DFT results

monoclinic hafnium oxide (space group P21/c), Mo_i, charge -3, spin 1/2, about C1 symmetry, nucleus: O with 4 Hf at 2.17 to 2.28 Å and 1 Mo at 2.23 Å, 2.23 Å from the atom with the most spin by DD-PBE0 on HSE06 geometries (remark: this charge is never the stable one) -> ¹⁷O Fermi contact term -43.5 MHz, ¹⁷O anisotropic hfi parameter (A∥ − a)/2 -3.42 MHz, ¹⁷O quadrupole coupling constant -1.57 MHz, integrated spin magnetization in the atom's Voronoi volume 0.024 electrons
low quartz (silica), Na_i, charge 0, spin 1/2, about C1 symmetry, nucleus: O with 2 Si at 1.60 to 1.72 Å and 1 Na at 2.18 Å, 1.72 Å from the atom with the most spin by r²SCAN on HSE06 geometries (remark: this charge is never the stable one; in a test radical the isotropic part was over 25% off the all-electron value) -> ¹⁷O Fermi contact term -32.4 MHz, ¹⁷O anisotropic hfi parameter (A∥ − a)/2 -2.45 MHz